Computed values

* monoclinic In₃AsSe₂S in Cm, carriers: holes: HSE06 with spin-orbit coupling where it matters, averaged at 300 K, over all directions HSE06 mean hole effective mass mh* 0.58 m0
* hexagonal VPtAl(0001) slab in P6₃/mmc: DFT (r2SCAN) work function Φ 3.96 eV
* orthorhombic LaTi₄N₆ in Cmcm: DFT (r2SCAN) smallest unscreened plasma frequency for any polarisation direction 1.42 eV, plasma frequency maximized over polarization directions 3.73 eV, Drude plasma frequency for E ∥ a 3.73 eV, plasma frequency along the b axis 1.69 eV, ħω_p,c 1.42 eV, vF (rms) 3.35 10⁵ m/s
* In2SbP in R3m: DFT (r2SCAN) formation enthalpy -0.25 eV per atom
* tetragonal CuFeGa₄O₈ in I-4m2: r2SCAN+U ρ_calc 5.99 g/cm^3, decomposition energy (negative if stable) 63 meV per atom, density of states at the Fermi energy 0.37 per eV per atom
* rhombohedral VSiO₃ in R-3: r2SCAN+U formation enthalpy -2.65 eV per atom
* ScZr2N2 in Immm: DFT (PBEsol) electrical resistivity of a square nanowire 8 nm wide at room temperature 31.6 uOhm cm
* trigonal ZnHfN₂ in P3m1, temperature: 300, mass of: N, mass: 4.0: Boltzmann equation in r2SCAN, with N's mass set to 4 relative coherence contribution to the lattice thermal conductivity at room temperature (BTE, r2SCAN, one element's mass changed) 1.68 %, four-phonon contribution to the total scattering rate of heat-carrying phonons at room temperature with one element's mass modified (BTE, r2SCAN) 7.9 %, Λ50 at room temperature (phonon BTE, r2SCAN, mass of one element changed) 40.5 nm, κph,a (300 K, r2SCAN BTE, modified mass for one atomic species) 11.48 W/(m K), phonon thermal conductivity along the b axis at room temperature from r²SCAN Boltzmann transport calculations with the mass of one atomic species modified 11.48 W/(m K), c-axis lattice thermal conductivity at room temperature from the Boltzmann transport equation in r2SCAN with the atomic mass of one element altered 8.10 W/(m K)
* tetragonal YCu₄Zn₂ in I4/mmm: DFT (r2SCAN) V/N 14.4 A^3/atom
* tetragonal TiV₂ in I4/mmm: DFT (r2SCAN) shear modulus G 52 GPa, Young's modulus 136 GPa
* hexagonal YMgCd in P-62m: DFT (r2SCAN) formation enthalpy -0.30 eV per atom
* orthorhombic Hf₃InO in Cmcm: DFT (r2SCAN) V/N 17.7 A^3/atom